{"compound": "ordered PtS1.5Se0.5", "system": "P substituting for S (site 3 of 3) in a sheet, site fraction 1/18", "method": "HSE06", "theoretical widest gap in the density of states around EF [eV]": 1.600, "theoretical highest occupied to lowest unoccupied eigenvalue gap [eV]": 0.000}
{"compound": "Hg3Zn3Se4Te2", "space_group": "Cm, #8", "method": "HSE12", "theoretical widest gap in the density of states around EF [eV]": 1.195, "theoretical highest occupied to lowest unoccupied eigenvalue gap [eV]": 1.195}
{"compound": "Mg2CdZn3Te6", "space_group": "P1", "system": "In substituting for Mg (site 2 of 2), 1 in 4", "method": "PBEsol+D3(BJ)", "theoretical widest gap in the density of states around EF [eV]": 0.683, "theoretical highest occupied to lowest unoccupied eigenvalue gap [eV]": 0.000}
{"compound": "BeCdGeO4", "space_group": "I-4, #82", "system": "Pb substituting for Ge, site fraction 1/5", "method": "r²SCAN", "theoretical widest gap in the density of states around EF [eV]": 2.317, "theoretical highest occupied to lowest unoccupied eigenvalue gap [eV]": 2.317}
{"compound": "CaP", "space_group": "P-62m, #189", "system": "As substituting for P (site 2 of 2), site fraction 1/36", "method": "DD-r2SCANH", "theoretical widest gap in the density of states around EF [eV]": 1.293, "theoretical highest occupied to lowest unoccupied eigenvalue gap [eV]": 1.293}
{"compound": "Mo3VS6Se2", "space_group": "P-6m2, #187", "system": "Ta substituting for Mo (site 2 of 2), site fraction 1/9", "method": "HSE12s", "remark": "doubtful: the moment doesn't fit the electron count, so bands are partly filled on this k-mesh", "theoretical widest gap in the density of states around EF [eV]": 0.265, "theoretical highest occupied to lowest unoccupied eigenvalue gap [eV]": 0.000, "net spin magnetic moment per cell [μB]": 3.111, "largest local magnetic moment (spin contribution) [μB]": 1.363}
{"compound": "Bi4STe5", "space_group": "P1", "method": "RS-DDH", "theoretical widest gap in the density of states around EF [eV]": 0.697, "theoretical highest occupied to lowest unoccupied eigenvalue gap [eV]": 0.697}
{"compound": "SnSi2Ge3", "space_group": "Pmm2, #25", "system": "Al substituting for Sn (site 2 of 2), site fraction 1/8", "method": "HSE06", "theoretical widest gap in the density of states around EF [eV]": 0.349, "theoretical highest occupied to lowest unoccupied eigenvalue gap [eV]": 0.000}